Computed values

With ωB97M-V//ωB97X-D3(BJ), we obtain for the gas-phase reaction SnCl₃I⁻ → SnCl₂I + Cl⁻ (remark: not checked against measurements) a 0 K dissociation energy of 2.52 eV.
Calculations on the gas-phase dissociation MoOCl(OtBu)⁺ → MoO(OtBu)⁺ + Cl with ωB97M-V//ωB97X-D3(BJ) (remark: not checked against measurements) yield a 0 K dissociation energy of 3.78 eV.